Calculated properties

Q: What does HSE06 hybrid DFT give for the potassium lutetium zirconium selenide KLuZrSe4 (P2/m, monoclinic)?
A: The calculated Eg (direct) is 1.72 eV.

Q: What does HSE06 hybrid DFT give for CuTlSi2P4 (I-4)?
A: The calculated Eg (direct) is 1.59 eV, the density is 4.69 g/cc and the E_compound − E_competing phases is 42 meV atom⁻¹.